Calculations on Ca3Ga2Si2 in No. 12 with r2SCAN yield an average Ca Bader charge of 1.37 e, an average Ga Bader charge of -0.78 e and an average Si Bader charge of -1.27 e.
With r²SCAN+rVV10, we obtain for Sc2BiSb in No. 194 an average Sc Bader charge of 1.56 e, an average Bi Bader charge of -1.47 e and an average Sb Bader charge of -1.65 e.